Simulation summary

rev-vdW-DF2 gives freestanding 2H-WSe2 (monolayer, 4% biaxial tensile strain) with one adsorbed Ti atom (remark: depends on the cell's size; the same atoms are lower as another defect; such values missed their lab check) a (0/-) CTL above the VBM of 0.90 eV, a (0/-) CTL below the CBM of 0.20 eV and an ε(0/-1) − E_vac of -4.53 eV.

r2SCAN predicts that the (v_{Ga}–Zn_{Ga}) defect complex in wurtzite GaN (P63mc) (M_tot = 2 μ_B at q = 0, M_tot = 3 μ_B at q = -1, metastable state at q = 0) (remark: the same atoms are lower as another defect; may be a broken-symmetry spin state; the spin is unsure; this method missed its lab check) has a (0/-) CTL above the VBM of 0.44 eV and a (0/-) CTL below the CBM of 1.92 eV.

r2SCAN predicts that Ru on In's site in zinc-blende InP (F-43m) (in its lowest form at each charge) has a (+/0) CTL above the VBM of 0.74 eV, a pressure coefficient of the energy separation from the VBM up to the (+1/0) level of -8 meV/GPa and a pressure coefficient of the (+1/0) transition level relative to the conduction band, as depth below the CBM of 93 meV/GPa.

DD-r²SCAN gives Hf on Al's site next to Hf on Al's site in theta-Al2O3 (C2/m) (in its lowest form at each charge) (remark: the pair may not be bound; its two charges lie on unlike sites or axes; not checked against measurements) a (2+/+) CTL above the VBM of 5.93 eV, a pressure coefficient of the energy separation from the VBM up to the (+2/+1) level of 3 meV/GPa and a pressure coefficient of the (+2/+1) transition level relative to the conduction band, as depth below the CBM of 42 meV/GPa.

r²SCAN with HSE06 band edges gives the Mg_{Si} defect in GeSi3 (P-4m2) (chemically ordered alloy, 2g lattice site, coordination shell of 2 Si and 2 Ge with mean radius 2.38 Å) (remark: a charge may not be stable; this method missed its lab check) a (-/2-) CTL above the VBM of 0.73 eV and a (-/2-) CTL below the CBM of 0.19 eV.

r²SCAN with HSE06 band edges + a polaron self-interaction correction predicts that the Gd_{Hf} defect in HfZrO4 (P21) (chemically ordered alloy) (remark: a charge may not be stable; the host's gap may be too narrow; the carriers probably lie mostly on the host's atoms; this method missed its lab check; 4f levels left out) has a (0/-) CTL above the VBM of 0.78 eV and a (0/-) CTL below the CBM of 4.93 eV.

DD-RSH-CAM + a hydrogenic model with r²SCAN's band mass predicts that the Nb_{Sn} defect in tetragonal SnO (remark: an unsure finite-size correction; less sure for a partly filled d or f shell; the host's gap may be too wide; this method missed its lab check) has a (+/0) CTL above the VBM of 0.55 eV.

DD-r²SCAN predicts that the (v_{Ga}–Ti_{Ga}) defect complex in β-Ga2O3 (ground-state structure at each charge state q) (remark: the spin is unsure; not checked against measurements) has a (+/0) CTL above the VBM of 1.26 eV, a pressure coefficient of the energy separation from the VBM up to the (+1/0) level of -21 meV/GPa and a pressure coefficient of the (+1/0) transition level relative to the conduction band, as depth below the CBM of 65 meV/GPa.

HSE06 gives the Ru_{Ge} defect in tetragonal GeO2 (total spin moment of 3 μB in the +1 charge state and 2 μB in the 0 charge state) a (+/0) CTL above the VBM of 0.89 eV and a (+/0) CTL below the CBM of 2.88 eV.

r²SCAN+rVV10 with HSE06 band edges predicts that Nb on Al's site in AlSb (F-43m) (remark: spin-orbit coupling matters here, and is left out; less sure for a partly filled d or f shell) has a (+/0) CTL above the VBM of 0.24 eV, a (+/0) CTL below the CBM of 1.52 eV, a (0/-) CTL above the VBM of 1.42 eV and a (0/-) CTL below the CBM of 0.33 eV.

DD-RSH-CAM gives the Na_{In} defect in InAl7N8 (Cm) (chemically ordered alloy) a (4+/+) CTL above the VBM of 0.49 eV, a (4+/+) CTL below the CBM of 4.72 eV, a (+/0) CTL above the VBM of 1.48 eV, a (+/0) CTL below the CBM of 3.73 eV, a (0/-) CTL above the VBM of 2.06 eV and a (0/-) CTL below the CBM of 3.16 eV.

HSE06 predicts that the Al_{N} defect in wurtzite AlN (total spin moment of 1 μB in the -1 charge state and 0 μB in the -2 charge state) has a (-/2-) CTL above the VBM of 4.67 eV and a (-/2-) CTL below the CBM of 0.93 eV.

HSE06 gives the Sc_{Si} defect in Si2CN4 (Aea2) (remark: less sure for a partly filled d or f shell; a charge may not be stable; the carriers may be the host's own; the host's gap may be too narrow; not checked against measurements) a (+/0) CTL above the VBM of 0.10 eV and a (+/0) CTL below the CBM of 5.69 eV.

HSEsol gives the (Ti_{Hf}–Al_{Si}) defect complex in HfSiO4 (I41/amd) (ground-state structure at each charge state q) (remark: not checked against measurements) a (+/0) CTL above the VBM of 0.28 eV, a pressure coefficient of the energy separation from the VBM up to the (+1/0) level of -2 meV/GPa and a pressure coefficient of the (+1/0) transition level relative to the conduction band, as depth below the CBM of 24 meV/GPa.

DD-r²SCAN predicts that Hf on Si's site next to Mg on Si's site in β-Si3N4 (P63/m) (net spin 0 μB at charge 0 and 1 μB at charge -1) has a (0/-) CTL above the VBM of 1.11 eV and a (0/-) CTL below the CBM of 5.84 eV.

G0W0 from r²SCAN + r²SCAN+rVV10 relaxation energies predicts that the As_{Al} defect in GaAlSb2 (P-4m2) (chemically ordered alloy) (remark: a charge may not be stable; spin-orbit coupling matters here, and is left out; not converged with the cell's size; not checked against measurements) has a (2+/+) CTL above the VBM of 0.26 eV.

rev-vdW-DF2 gives an adatom of Ti on free-standing monolayer MoS2 (2H) under 2% biaxial compression (remark: such values missed their lab check) a (2+/+) CTL above the VBM of -0.15 eV, a (2+/+) CTL below the CBM of 1.96 eV and an ε(+2/+1) − E_vac of -6.21 eV.

DD-r²SCAN gives the Au_{Sn} defect in tetragonal rutile SnO2 (ground-state structure at each charge state q) (remark: not checked against measurements) a (+/0) CTL above the VBM of 2.41 eV, a pressure coefficient of the energy separation from the VBM up to the (+1/0) level of 20 meV/GPa and a pressure coefficient of the (+1/0) transition level relative to the conduction band, as depth below the CBM of 34 meV/GPa.

r2SCAN gives the (Li_{i}–Sn_{Hf}) defect complex in monoclinic HfO2 (P21/c) (ground-state structure at each charge state q) (remark: not checked against measurements) a (+/-) CTL above the VBM of 3.56 eV, a pressure coefficient of the energy separation from the VBM up to the (+1/-1) level of 44 meV/GPa and a pressure coefficient of the (+1/-1) transition level relative to the conduction band, as depth below the CBM of -39 meV/GPa.

G0W0 from r²SCAN + r²SCAN relaxation energies gives Pb-site Ce in tetragonal lead(II) titanate (remark: less sure for a partly filled d or f shell; the host's gap is unsure; a doubtful quasiparticle; not converged with the cell's size; not checked against measurements) a (2+/+) CTL above the VBM of 1.26 eV.

HSE06 predicts that the N_{O} defect in bixbyite In2O3 (total spin moment of 0 μB in the +1 charge state and 1 μB in the 0 charge state) (remark: one charge is never the lowest (negative U)) has a (+/0) CTL above the VBM of 1.46 eV and a (+/0) CTL below the CBM of 1.15 eV.

r²SCAN with HSE06 band edges gives interstitial B in Ga7AlAs8 (F-43m) (an ordered alloy) (remark: a lower state may be missing; spin-orbit coupling matters here, and is left out) a (+/-) CTL above the VBM of 1.09 eV and a (+/-) CTL below the CBM of 0.40 eV.

PBEsol on r²SCAN geometries predicts that an extra cobalt atom in phosphosilicate glass with a 1:8 P-to-Si ratio (mean of per-cell minimum-energy sites) (remark: not checked against measurements; the glass is a bond-switching model) has a (2+/+) CTL above the VBM of 1.58 eV, a (+/0) CTL above the VBM of 3.11 eV and a (0/-) CTL above the VBM of 3.69 eV.

HSE06 predicts that the Ca_{In} defect in ZnInGaO4 (R3m) (remark: the host's gap may be too narrow; not checked against measurements) has a (+/-) CTL above the VBM of 0.50 eV and a (+/-) CTL below the CBM of 2.56 eV.